DFT results

Task: estimate the r2SCAN meta-GGA result for Sc solute at the (10-12)[1-210] symmetrical tilt grain boundary in hcp Ru (A = 0.69 nm² per solute) (remark: this method missed its lab check).
Answer: min E_seg vs. substitutional solute in bulk Ru (E_seg < 0: segregation favored) -0.85 eV